Calculated properties

* Mo3Si (space group Pm-3n), rhenium diffusion via vacancies, substituting for Mo, as a complex with a vacant Mo site: PBEsol on r²SCAN geometries (remark: not checked against measurements) Eb(solute–vacancy), with Eb > 0 for attraction 0.18 eV
* NiSi2 (space group Fm-3m), sodium diffusion via vacancies, substituting for Si, as a complex with a vacant Si site: RPBE on r²SCAN geometries (remark: not checked against measurements) Eb(solute–vacancy), with Eb > 0 for attraction 0.19 eV
* Ni2Al3 (space group P-3m1), tin diffusion via vacancies, substituting for Al, as a complex with a vacant Al site: optB86b-vdW on r²SCAN geometries (remark: not checked against measurements; the host rearranges differently round the pair and the lone vacancy; in the lowest pair an atom of Ni has filled the Al vacancy and left its own site empty) Eb(solute–vacancy), with Eb > 0 for attraction 0.64 eV
* Ti2AlC (space group P63/mmc), rhenium diffusion via vacancies, substituting for Al, as a complex with a vacant Al site: PBEsol on r²SCAN geometries (remark: not checked against measurements) Eb(solute–vacancy), with Eb > 0 for attraction 0.20 eV
* RhSi (space group Pnma), scandium diffusion via vacancies, Rh sublattice, paired with V_Rh, lattice parameters b < a < c: PBEsol on r²SCAN geometries (remark: not checked against measurements) Eb(solute–vacancy), with Eb > 0 for attraction 0.43 eV
* Ta2AlC (space group P63/mmc), iron diffusion via vacancies, substituting for Al, as a complex with a vacant Al site: optB86b-vdW on r²SCAN geometries (remark: not checked against measurements) Eb(solute–vacancy), with Eb > 0 for attraction -0.11 eV
* Ni3Si (space group Pm-3m), molybdenum diffusion via vacancies, substituting for Ni, as a complex with a vacant Ni site: RPBE on r²SCAN geometries (remark: not checked against measurements) Eb(solute–vacancy), with Eb > 0 for attraction 0.23 eV
* WSi2 (space group I4/mmm), rhodium diffusion via vacancies, substituting for W, as a complex with a vacant W site: RPBE on r²SCAN geometries (remark: not checked against measurements; may not be converged with the cell's size) Eb(solute–vacancy), with Eb > 0 for attraction 0.25 eV
* W2C (space group P-31m), zirconium diffusion via vacancies, substituting for W, as a complex with a vacant W site: optB86b-vdW on r²SCAN geometries (remark: not checked against measurements) Eb(solute–vacancy), with Eb > 0 for attraction 0.08 eV
* TiAlN2 (space group I41/amd), osmium diffusion via vacancies, atomically ordered alloy, impurity substituting for nitrogen and paired with a vacant nitrogen site: RPBE on r²SCAN geometries (remark: not checked against measurements) Eb(solute–vacancy), with Eb > 0 for attraction 1.22 eV
* Mo2C (space group Pbcn), cadmium diffusion via vacancies, on the Mo site, paired with a V_Mo, axes a < c < b: RPBE on r²SCAN geometries (remark: not checked against measurements) Eb(solute–vacancy), with Eb > 0 for attraction 0.61 eV
* ScAl (space group Pm-3m), tungsten diffusion via vacancies, begun from W on an Sc site and an Sc vacancy, lowest pair configuration with W relocated to an Al site: optB86b-vdW on r²SCAN geometries (remark: not checked against measurements; the host rearranges differently round the pair and the lone vacancy) Eb(solute–vacancy), with Eb > 0 for attraction 0.75 eV